Simulation summary

With r2SCAN+SOC, we obtain for Co2FeGe2 [Pmma] a magnetocrystalline anisotropy constant of 0.21 MJ/m³, a MAE of 0.042 meV per magnetic atom, a magnetocrystalline anisotropy field μ₀H_A of 0.79 T, a hardness parameter κ of 0.76, a theoretical (BH)_max of 91 kJ/m³ and a magnetization due to electron spin of 0.68 T.